Calculated properties

According to r²SCAN, CaSbO$_{3}$ [R3] has a conduction-band effective mass of 1.00 m_e.

According to r²SCAN, NbAmNaKO$_{5}$ [P4/nmm] has a conduction-band effective mass of 11.00 m_e.

According to r²SCAN+U, BaMo$_{2}$O$_{16}$P$_{4}$ [P2$_{1}$/c] has a conduction-band effective mass of 6.90 m_e.

According to r²SCAN+rVV10, C17H13ClFNO3 [P-1] has a conduction-band effective mass of 12.00 m_e.